Q: What does r2SCAN with HSE06's shift give for a-Se-Ge-As (34 at.% Ge and 29 at.% As, balance Se) (remark: a learned potential made the glass)?
A: The refractive index at 1550 nm is 3.688.

Task: estimate the r2SCAN with HSE06's shift result for amorphous As45Te29Se26 (remark: a learned potential made the glass).
Answer: refractive index at 1550 nm 3.642

Q: What does r2SCAN with HSE06's shift give for a-Se-As (37 at.% As, balance Se) (remark: a learned potential made the glass)?
A: The refractive index at 1550 nm is 2.799.

Q: What does r2SCAN with HSE06's shift give for a-Te-Se-Si-Ge (27 at.% Se, 7 at.% Si and 5 at.% Ge, balance Te) (remark: a learned potential made the glass)?
A: The refractive index at 1550 nm is 3.948.